α-quartz SiO2 (P3121), (0001) surface, 5.5 Å film | PBEsol | electron affinity χ: 4.86 eV; vs experiment: SiO2 (amorphous): electron affinity 0.9 eV (298 K)
Y2Al5InN8 (R-3m) | PET-OMAD-S+D3(BJ) (machine-learned potential) | heat of formation: -1.24 eV per atom